{"formula": "NaScO2", "sg": "Fd-3m, no. 227", "case": "gap: G0W0", "xc": "the Bethe-Salpeter equation (on r²SCAN's bands, from G0W0's gap)", "calculated excitation energy of the lowest bright exciton (using the G0W0 quasiparticle gap) [eV]": 6.06}
{"formula": "BeGeN2", "sg": "Pna21", "xc": "the Bethe-Salpeter equation (on r²SCAN's bands, from G0W0's gap)", "calculated excitation energy of the lowest bright exciton (using the G0W0 quasiparticle gap) [eV]": 5.39}
{"formula": "Cs2Sb2B2O7", "sg": "P-3m1, no. 164", "case": "gap: G0W0", "xc": "the Bethe-Salpeter equation (on r²SCAN's bands, from G0W0's gap)", "calculated excitation energy of the lowest bright exciton (using the G0W0 quasiparticle gap) [eV]": 4.49}
{"formula": "HBO2", "sg": "Cc, no. 9", "case": "gap: G0W0", "xc": "the Bethe-Salpeter equation (on r²SCAN's bands, from G0W0's gap)", "calculated excitation energy of the lowest bright exciton (using the G0W0 quasiparticle gap) [eV]": 10.12}
{"formula": "CsSnVO4", "sg": "P3m1, no. 156", "case": "gap: G0W0", "xc": "the Bethe-Salpeter equation (on r²SCAN's bands, from G0W0's gap)", "calculated excitation energy of the lowest bright exciton (using the G0W0 quasiparticle gap) [eV]": 4.18}
{"formula": "ilmenite-type CaSnO3", "xc": "the Bethe-Salpeter equation (on r²SCAN's bands, from G0W0's gap)", "calculated excitation energy of the lowest bright exciton (using the G0W0 quasiparticle gap) [eV]": 5.36}
{"formula": "NaCa2ScO4", "sg": "Cm, no. 8", "case": "gap: G0W0", "xc": "the Bethe-Salpeter equation (on r²SCAN's bands, from G0W0's gap)", "calculated excitation energy of the lowest bright exciton (using the G0W0 quasiparticle gap) [eV]": 6.06}
{"formula": "K2CdGe2F12", "sg": "R3m, no. 160", "case": "gap: G0W0", "xc": "the Bethe-Salpeter equation (on r²SCAN's bands, from G0W0's gap)", "calculated excitation energy of the lowest bright exciton (using the G0W0 quasiparticle gap) [eV]": 8.31}
{"formula": "Cs2Al[B(OH)4](OH)4", "sg": "P4/n", "case": "gap: G0W0", "xc": "the Bethe-Salpeter equation (on r²SCAN's bands, from G0W0's gap)", "calculated excitation energy of the lowest bright exciton (using the G0W0 quasiparticle gap) [eV]": 7.73}
{"formula": "Na2PdO3", "sg": "C2/m, no. 12", "xc": "the Bethe-Salpeter equation (on r²SCAN's bands, from G0W0's gap)", "calculated excitation energy of the lowest bright exciton (using the G0W0 quasiparticle gap) [eV]": 2.15}
{"formula": "CdZr(BO3)2", "sg": "R-3, no. 148", "case": "gap: G0W0", "xc": "the Bethe-Salpeter equation (on r²SCAN's bands, from G0W0's gap)", "calculated excitation energy of the lowest bright exciton (using the G0W0 quasiparticle gap) [eV]": 5.94}
{"formula": "Cs2SnP2O7", "sg": "P4bm, no. 100", "case": "gap: G0W0", "xc": "the Bethe-Salpeter equation (on r²SCAN's bands, from G0W0's gap)", "calculated excitation energy of the lowest bright exciton (using the G0W0 quasiparticle gap) [eV]": 5.61}
{"formula": "Rb2HfSe3", "sg": "R-3", "case": "gap: G0W0", "xc": "the Bethe-Salpeter equation (on r²SCAN's bands, from G0W0's gap)", "calculated excitation energy of the lowest bright exciton (using the G0W0 quasiparticle gap) [eV]": 2.96}
{"formula": "Sn4O(PO4)2", "sg": "I-4", "case": "gap: G0W0", "xc": "the Bethe-Salpeter equation (on r²SCAN's bands, from G0W0's gap)", "calculated excitation energy of the lowest bright exciton (using the G0W0 quasiparticle gap) [eV]": 3.82}
{"formula": "(NF3)(BrF5)", "sg": "Cm, no. 8", "case": "gap: G0W0", "xc": "the Bethe-Salpeter equation (on r²SCAN's bands, from G0W0's gap)", "calculated excitation energy of the lowest bright exciton (using the G0W0 quasiparticle gap) [eV]": 5.38}
{"formula": "Ba3SrNb2O9", "sg": "P-3m1, no. 164", "xc": "the Bethe-Salpeter equation (on r²SCAN's bands, from G0W0's gap)", "calculated excitation energy of the lowest bright exciton (using the G0W0 quasiparticle gap) [eV]": 4.25}
{"formula": "VSbO4", "sg": "Cc, no. 9", "case": "gap: G0W0", "xc": "the Bethe-Salpeter equation (on r²SCAN's bands, from G0W0's gap)", "calculated excitation energy of the lowest bright exciton (using the G0W0 quasiparticle gap) [eV]": 2.78}
{"formula": "GaSnO(BO3)", "sg": "Pmc21", "case": "gap: G0W0", "xc": "the Bethe-Salpeter equation (on r²SCAN's bands, from G0W0's gap)", "calculated excitation energy of the lowest bright exciton (using the G0W0 quasiparticle gap) [eV]": 4.31}
{"formula": "ilmenite-type ZnTiO3", "case": "gap: G0W0", "xc": "the Bethe-Salpeter equation (on r²SCAN's bands, from G0W0's gap)", "calculated excitation energy of the lowest bright exciton (using the G0W0 quasiparticle gap) [eV]": 4.57}
{"formula": "CaH4As2O8", "sg": "P-1", "xc": "the Bethe-Salpeter equation (on r²SCAN's bands, from G0W0's gap)", "calculated excitation energy of the lowest bright exciton (using the G0W0 quasiparticle gap) [eV]": 6.42}
{"formula": "KP2N3F2", "sg": "Pmn21, no. 31", "case": "gap: G0W0", "xc": "the Bethe-Salpeter equation (on r²SCAN's bands, from G0W0's gap)", "calculated excitation energy of the lowest bright exciton (using the G0W0 quasiparticle gap) [eV]": 6.91}
{"formula": "Si(OH)2F2", "sg": "P21/c, no. 14", "case": "gap: G0W0", "xc": "the Bethe-Salpeter equation (on r²SCAN's bands, from G0W0's gap)", "calculated excitation energy of the lowest bright exciton (using the G0W0 quasiparticle gap) [eV]": 9.87}
{"formula": "K2Si2O5", "sg": "C2/c, no. 15", "case": "gap: G0W0", "xc": "the Bethe-Salpeter equation (on r²SCAN's bands, from G0W0's gap)", "calculated excitation energy of the lowest bright exciton (using the G0W0 quasiparticle gap) [eV]": 6.54}
{"formula": "brucite (Mg(OH)2)", "xc": "the Bethe-Salpeter equation (on r²SCAN's bands, from G0W0's gap)", "calculated excitation energy of the lowest bright exciton (using the G0W0 quasiparticle gap) [eV]": 7.45}